DFT results

At the RPBE on r²SCAN geometries level, one impact of a neutral 15 eV He atom on bare W(100) (incident along the normal, on a line that passes 1.27 Å from W at the top and 1.01 Å from W 1.5 Å below the top, slab at 0 K, at the moment of the greatest force on the projectile) (remark: not checked against measurements; one trajectory, not a mean) shows a potential energy (relative to the slab at rest and the projectile far away) of 13.85 eV.

According to r²SCAN+rVV10 on r²SCAN geometries, one impact of a neutral 35 eV Ar atom on fluorinated monoclinic HfO2(-111) surface with 18.3 F atoms per nm² (incident along the normal, aimed at a point 0.1 Å from the middle of the widest gap between the top atoms, on a line that passes 1.73 Å from F 1.0 Å above the top and 1.85 Å from F 0.3 Å above the top, slab at 0 K, at the moment of the greatest force on the projectile) (remark: not checked against measurements; one trajectory, not a mean) has a potential energy (relative to the slab at rest and the projectile far away) of 25.07 eV.